Calculated properties

W2C (space group P-31m), dissolved Sn, rich limits set by the pure elements or spontaneous vacancies, ignoring other compounds by optB86b-vdW on r2SCAN geometries (remark: not checked against measurements; a lower, disordered structure isn't counted; this route is in doubt) → W-rich equilibrium activation enthalpy of interstitial diffusion, with its most stable site as the zero of energy 5.40 eV, C-rich equilibrium activation enthalpy of interstitial diffusion, with its most stable site as the zero of energy 5.48 eV
alpha-cristobalite SiO₂ (101) surface carrying 4.9 × 10¹⁴ single silanols/cm², band of the O-H stretch of weakly hydrogen-bonded OH bonded to Si (the higher in wavenumber of 2 such; 2 modes per cell) at the reacting site before the step O-SiMe3* + MoO2Cl2 → O-MoO2Cl* + SiMe3Cl (earlier: SiMe3(NMe2) binds at O-H and loses NMe2 as HNMe2), simulation cell of 1.6 nm² by PBEsol (remark: not checked against measurements; rough, from few k-points) → IR band intensity per simulation cell (sum over both field directions parallel to the surface) 880 km/mol
amorphous mixed oxide of indium, gallium and zinc in the atomic proportions 1:4:1, O atom (bonded to 2 Ga and 1 Zn; 2.93 Å from the defect) at an O vacancy holding two H (charge 0; as two H on metals; the missing O was bonded to 3 Ga; nearest metals Ga at 2.1 Å, Ga at 2.3 Å, Ga at 2.9 Å, Zn at 3.0 Å and Ga at 3.2 Å) by LAK on r2SCAN geometries (remark: such values missed their lab check; a learned potential made the glass; includes a lasting rearrangement of the glass; the sign means little, as η is near 1) → ¹⁷O quadrupolar coupling constant C_Q 3.25 MHz
gaseous CBr2I, name: dibromoiodomethyl radical by G0W0@ωB97X-D3(BJ)//ωB97X-D3(BJ) (remark: not checked against measurements) → binding energy of the occupied level numbered 7 from the HOMO, degenerate sets counted once 11.5 eV, binding energy of the occupied level numbered 8 from the HOMO, degenerate sets counted once 12.8 eV, binding energy of the occupied level numbered 9 from the HOMO, degenerate sets counted once 13.8 eV, binding energy of the occupied level numbered 10 from the HOMO, degenerate sets counted once 14.2 eV, binding energy of the occupied level numbered 11 from the HOMO, degenerate sets counted once 14.5 eV, binding energy of the occupied level numbered 12 from the HOMO, degenerate sets counted once 14.8 eV